With DFT (r2SCAN), we obtain for the 99Ru Mössbauer spectrum of ScRuPtGa (F-43m) an isomer shift at Ru nuclei with respect to a metallic Ru absorber of -0.63 mm/s and an electric quadrupole interaction parameter eQV_zz for ruthenium of 0.00 mm/s.
Calculations on 99Ru Mössbauer spectroscopy of RuAuZn (P4/nmm, No. 129) with DFT (r2SCAN) yield an isomer shift at Ru nuclei with respect to a metallic Ru absorber of -0.13 mm/s, an electric quadrupole interaction parameter eQV_zz for ruthenium of -0.05 mm/s, a main component V_zz of the EFG tensor at Ru of -0.68 ×10²¹ V/m² and a Ru quadrupolar asymmetry parameter η_Q of 0.00.
With r2SCAN+rVV10, we obtain for 99Ru Mössbauer spectroscopy of RhRuTe6 (P-1, No. 2) an isomer shift at Ru nuclei with respect to a metallic Ru absorber of -0.52 mm/s, an electric quadrupole interaction parameter eQV_zz for ruthenium of -0.19 mm/s, a main component V_zz of the EFG tensor at Ru of -2.48 ×10²¹ V/m² and a Ru quadrupolar asymmetry parameter η_Q of 0.72.
With DFT (r2SCAN), we obtain for the 99Ru Mössbauer spectrum of Ta5Ru (P4/mmm) an isomer shift at Ru nuclei with respect to a metallic Ru absorber of -0.04 mm/s, an electric quadrupole interaction parameter eQV_zz for ruthenium of -0.60 mm/s, a main component V_zz of the EFG tensor at Ru of -7.75 ×10²¹ V/m² and a Ru quadrupolar asymmetry parameter η_Q of 0.00.
Calculations on 99Ru Mössbauer spectroscopy of Mn6CoRu (Cmmm, No. 65) with DFT (r2SCAN) yield an isomer shift at Ru nuclei with respect to a metallic Ru absorber of -0.12 mm/s, an electric quadrupole interaction parameter eQV_zz for ruthenium of 0.06 mm/s, a main component V_zz of the EFG tensor at Ru of 0.79 ×10²¹ V/m² and a Ru quadrupolar asymmetry parameter η_Q of 0.04.
Calculations on 99Ru Mössbauer spectroscopy of CoRuAsO6 (P-31c, No. 163) with DFT (r2SCAN) yield an isomer shift at Ru nuclei with respect to a metallic Ru absorber of 0.03 mm/s, an electric quadrupole interaction parameter eQV_zz for ruthenium of 0.29 mm/s, a main component V_zz of the EFG tensor at Ru of 3.73 ×10²¹ V/m² and a Ru quadrupolar asymmetry parameter η_Q of 0.27.
Calculations on the 99Ru Mössbauer spectrum of RuPt8 (I4/mmm) with DFT (r2SCAN) yield an isomer shift at Ru nuclei with respect to a metallic Ru absorber of -0.40 mm/s, an electric quadrupole interaction parameter eQV_zz for ruthenium of -0.10 mm/s, a main component V_zz of the EFG tensor at Ru of -1.34 ×10²¹ V/m² and a Ru quadrupolar asymmetry parameter η_Q of 0.00.
With DFT (r2SCAN), we obtain for 99Ru Mössbauer spectroscopy of La4RuGe3 (Pmm2, No. 25) an isomer shift at Ru nuclei with respect to a metallic Ru absorber of -0.49 mm/s, an electric quadrupole interaction parameter eQV_zz for ruthenium of -1.18 mm/s, a main component V_zz of the EFG tensor at Ru of -15.2 ×10²¹ V/m² and a Ru quadrupolar asymmetry parameter η_Q of 0.53.
Calculations on 99Ru Mössbauer spectroscopy of Ba4RuRe2O12 (R-3m, No. 166) with DFT (r2SCAN) yield an isomer shift at Ru nuclei with respect to a metallic Ru absorber of -0.71 mm/s, an electric quadrupole interaction parameter eQV_zz for ruthenium of -0.02 mm/s, a main component V_zz of the EFG tensor at Ru of -0.22 ×10²¹ V/m² and a Ru quadrupolar asymmetry parameter η_Q of 0.00.
Calculations on the 99Ru Mössbauer spectrum of Rb3RuO5 (P3121) with DFT (r2SCAN) yield an isomer shift at Ru nuclei with respect to a metallic Ru absorber of 0.67 mm/s, an electric quadrupole interaction parameter eQV_zz for ruthenium of -1.87 mm/s, a main component V_zz of the EFG tensor at Ru of -24.2 ×10²¹ V/m² and a Ru quadrupolar asymmetry parameter η_Q of 0.84.
With DFT (r2SCAN), we obtain for the 99Ru Mössbauer spectrum of Zr2MoRu (P4/mmm) an isomer shift at Ru nuclei with respect to a metallic Ru absorber of -0.07 mm/s, an electric quadrupole interaction parameter eQV_zz for ruthenium of -0.26 mm/s, a main component V_zz of the EFG tensor at Ru of -3.37 ×10²¹ V/m² and a Ru quadrupolar asymmetry parameter η_Q of 0.00.
With DFT (r2SCAN), we obtain for 99Ru Mössbauer spectroscopy of Y4RuIr (C2/c, No. 15) an isomer shift at Ru nuclei with respect to a metallic Ru absorber of 0.15 mm/s, an electric quadrupole interaction parameter eQV_zz for ruthenium of -1.05 mm/s, a main component V_zz of the EFG tensor at Ru of -13.6 ×10²¹ V/m² and a Ru quadrupolar asymmetry parameter η_Q of 0.15.
Calculations on the 99Ru Mössbauer spectrum of Ca6RuTe2 (P-62m) with r2SCAN+rVV10 yield an isomer shift at Ru nuclei with respect to a metallic Ru absorber of -0.19 mm/s, an electric quadrupole interaction parameter eQV_zz for ruthenium of 0.38 mm/s, a main component V_zz of the EFG tensor at Ru of 4.96 ×10²¹ V/m² and a Ru quadrupolar asymmetry parameter η_Q of 0.00.
With DFT (r2SCAN), we obtain for the 99Ru Mössbauer spectrum of La2RuPdC (P4/mmm) an isomer shift at Ru nuclei with respect to a metallic Ru absorber of 0.10 mm/s, an electric quadrupole interaction parameter eQV_zz for ruthenium of -2.56 mm/s, a main component V_zz of the EFG tensor at Ru of -33.0 ×10²¹ V/m² and a Ru quadrupolar asymmetry parameter η_Q of 0.00.
Calculations on 99Ru Mössbauer spectroscopy of KRuIrO6 (P312, No. 149) with DFT (r2SCAN) yield an isomer shift at Ru nuclei with respect to a metallic Ru absorber of 0.08 mm/s, an electric quadrupole interaction parameter eQV_zz for ruthenium of 0.52 mm/s, a main component V_zz of the EFG tensor at Ru of 6.68 ×10²¹ V/m² and a Ru quadrupolar asymmetry parameter η_Q of 0.00.
Calculations on 99Ru Mössbauer spectroscopy of Zr5Ru (P4/mmm, No. 123) with DFT (r2SCAN) yield an isomer shift at Ru nuclei with respect to a metallic Ru absorber of -0.03 mm/s and an electric quadrupole interaction parameter eQV_zz for ruthenium of -0.01 mm/s.
Calculations on 99Ru Mössbauer spectroscopy of FeRuAl2 (P2/m, No. 10) with DFT (r2SCAN) yield an isomer shift at Ru nuclei with respect to a metallic Ru absorber of -0.40 mm/s, an electric quadrupole interaction parameter eQV_zz for ruthenium of 0.11 mm/s, a main component V_zz of the EFG tensor at Ru of 1.47 ×10²¹ V/m² and a Ru quadrupolar asymmetry parameter η_Q of 0.40.
Calculations on 99Ru Mössbauer spectroscopy of La4RuCd (F-43m, No. 216) with DFT (r2SCAN) yield an isomer shift at Ru nuclei with respect to a metallic Ru absorber of 0.18 mm/s, an electric quadrupole interaction parameter eQV_zz for ruthenium of 0.50 mm/s, a main component V_zz of the EFG tensor at Ru of 6.48 ×10²¹ V/m² and a Ru quadrupolar asymmetry parameter η_Q of 0.00.
Calculations on 99Ru Mössbauer spectroscopy of Pr6RuBr10 (P-1, No. 2) with r2SCAN+rVV10 yield an isomer shift at Ru nuclei with respect to a metallic Ru absorber of 0.49 mm/s, an electric quadrupole interaction parameter eQV_zz for ruthenium of -1.46 mm/s, a main component V_zz of the EFG tensor at Ru of -18.9 ×10²¹ V/m² and a Ru quadrupolar asymmetry parameter η_Q of 0.16.
Calculations on 99Ru Mössbauer spectroscopy of YBi2RuO8 (Cmmm, No. 65) with DFT (r2SCAN) yield an isomer shift at Ru nuclei with respect to a metallic Ru absorber of -0.06 mm/s, an electric quadrupole interaction parameter eQV_zz for ruthenium of -0.18 mm/s, a main component V_zz of the EFG tensor at Ru of -2.28 ×10²¹ V/m² and a Ru quadrupolar asymmetry parameter η_Q of 0.92.
With DFT (r2SCAN), we obtain for 99Ru Mössbauer spectroscopy of Zr2RuPtBi2 (I-42d, No. 122) an isomer shift at Ru nuclei with respect to a metallic Ru absorber of -0.40 mm/s, an electric quadrupole interaction parameter eQV_zz for ruthenium of 0.04 mm/s, a main component V_zz of the EFG tensor at Ru of 0.48 ×10²¹ V/m² and a Ru quadrupolar asymmetry parameter η_Q of 0.00.
With DFT (r2SCAN), we obtain for 99Ru Mössbauer spectroscopy of RuRh3Zn2 (P4/mmm, No. 123) an isomer shift at Ru nuclei with respect to a metallic Ru absorber of -0.06 mm/s, an electric quadrupole interaction parameter eQV_zz for ruthenium of -0.30 mm/s, a main component V_zz of the EFG tensor at Ru of -3.91 ×10²¹ V/m² and a Ru quadrupolar asymmetry parameter η_Q of 0.00.
Calculations on 99Ru Mössbauer spectroscopy of La2MnRu2 (Immm, No. 71) with DFT (r2SCAN) yield an isomer shift at Ru nuclei with respect to a metallic Ru absorber of 0.08 mm/s, an electric quadrupole interaction parameter eQV_zz for ruthenium of -0.87 mm/s, a main component V_zz of the EFG tensor at Ru of -11.2 ×10²¹ V/m² and a Ru quadrupolar asymmetry parameter η_Q of 0.48.
With DFT (r2SCAN), we obtain for 99Ru Mössbauer spectroscopy of Mg2RuGa3 (P63/mmc, No. 194) an isomer shift at Ru nuclei with respect to a metallic Ru absorber of -0.43 mm/s, an electric quadrupole interaction parameter eQV_zz for ruthenium of -0.18 mm/s, a main component V_zz of the EFG tensor at Ru of -2.30 ×10²¹ V/m² and a Ru quadrupolar asymmetry parameter η_Q of 0.00.
With DFT (r2SCAN), we obtain for 99Ru Mössbauer spectroscopy of Ca2MgRuO6 (P21/c, No. 14) an isomer shift at Ru nuclei with respect to a metallic Ru absorber of 0.32 mm/s, an electric quadrupole interaction parameter eQV_zz for ruthenium of -0.34 mm/s, a main component V_zz of the EFG tensor at Ru of -4.36 ×10²¹ V/m² and a Ru quadrupolar asymmetry parameter η_Q of 0.59.
Calculations on the 99Ru Mössbauer spectrum of InRu2O6 (P-3m1) with DFT (r2SCAN) yield an isomer shift at Ru nuclei with respect to a metallic Ru absorber of -0.10 mm/s, an electric quadrupole interaction parameter eQV_zz for ruthenium of 0.61 mm/s, a main component V_zz of the EFG tensor at Ru of 7.91 ×10²¹ V/m² and a Ru quadrupolar asymmetry parameter η_Q of 0.54.
Calculations on 99Ru Mössbauer spectroscopy of WRuB (Pnma, No. 62) with DFT (r2SCAN) yield an isomer shift at Ru nuclei with respect to a metallic Ru absorber of -0.07 mm/s, an electric quadrupole interaction parameter eQV_zz for ruthenium of -0.53 mm/s, a main component V_zz of the EFG tensor at Ru of -6.85 ×10²¹ V/m² and a Ru quadrupolar asymmetry parameter η_Q of 0.21.
Calculations on 99Ru Mössbauer spectroscopy of Zr2RuZn3 (R-3m, No. 166) with DFT (r2SCAN) yield an isomer shift at Ru nuclei with respect to a metallic Ru absorber of -0.21 mm/s, an electric quadrupole interaction parameter eQV_zz for ruthenium of 0.36 mm/s, a main component V_zz of the EFG tensor at Ru of 4.59 ×10²¹ V/m² and a Ru quadrupolar asymmetry parameter η_Q of 0.00.
With DFT (r2SCAN), we obtain for the 99Ru Mössbauer spectrum of LaRuIr2Al4 (R-3m) an isomer shift at Ru nuclei with respect to a metallic Ru absorber of -0.51 mm/s, an electric quadrupole interaction parameter eQV_zz for ruthenium of -0.17 mm/s, a main component V_zz of the EFG tensor at Ru of -2.24 ×10²¹ V/m² and a Ru quadrupolar asymmetry parameter η_Q of 0.00.
With DFT (r2SCAN), we obtain for the 99Ru Mössbauer spectrum of MgRuF6 (P-31c) an isomer shift at Ru nuclei with respect to a metallic Ru absorber of -0.34 mm/s, an electric quadrupole interaction parameter eQV_zz for ruthenium of 1.95 mm/s, a main component V_zz of the EFG tensor at Ru of 25.1 ×10²¹ V/m² and a Ru quadrupolar asymmetry parameter η_Q of 0.05.
Calculations on 99Ru Mössbauer spectroscopy of ScHfRuZn (P4mm, No. 99) with DFT (r2SCAN) yield an isomer shift at Ru nuclei with respect to a metallic Ru absorber of -0.01 mm/s, an electric quadrupole interaction parameter eQV_zz for ruthenium of 0.15 mm/s, a main component V_zz of the EFG tensor at Ru of 1.98 ×10²¹ V/m² and a Ru quadrupolar asymmetry parameter η_Q of 0.00.
Calculations on 99Ru Mössbauer spectroscopy of UNi2Ru (P4/mmm, No. 123) with DFT (r2SCAN) yield an isomer shift at Ru nuclei with respect to a metallic Ru absorber of -0.08 mm/s, an electric quadrupole interaction parameter eQV_zz for ruthenium of -1.03 mm/s, a main component V_zz of the EFG tensor at Ru of -13.3 ×10²¹ V/m² and a Ru quadrupolar asymmetry parameter η_Q of 0.00.